NiHfS3 [Cmcm] by r2SCAN+rVV10 → ΔH_f -1.06 eV/atom
CrTi3Se6S2 [C2/m] by r2SCAN+rVV10 → ΔH_f -1.18 eV/atom
CrNb11N6 [Cm], double counting: following, bands: pbesol, kelvin: 600 by PBEsol+DMFT at 600 K, paramagnetic → DMFT gap in the paramagnetic phase 0.0 eV, m*/m_band (DMFT) 1.51, DMFT-calculated electronic heat capacity coefficient per f.u. 31.1 mJ/(mol K²), long-time local moment from DMFT 1.35 Bohr magnetons, instantaneous on-site magnetic moment m_inst (DMFT) 2.44 Bohr magnetons
HfTi2O6 [P42/mnm] by r2SCAN meta-GGA → mass per unit volume 6.16 g/cm³, decomposition energy ΔE_d (compound minus competing phases) 41 meV/atom, cohesive energy 7.09 eV/atom
GeIrO3 [P21/c, no. 14] by r2SCAN meta-GGA → mass per unit volume 10.06 g/cm³, decomposition energy ΔE_d (compound minus competing phases) 84 meV/atom, cohesive energy 5.20 eV/atom, Fermi-level density of states 0.28 per eV per atom
MoV2O5 [P2/c, no. 13] by r2SCAN+U → magnetic moment 0.50 Bohr magnetons per atom
Pt2TiSc [P-1, no. 2] by r2SCAN meta-GGA → magnetic moment 0.00 Bohr magnetons per atom
Pt2Fe3NaO9 [R-3c, no. 167] by r2SCAN+U (remark: the magnetic order is undecided) → magnetic moment 0.33 Bohr magnetons per atom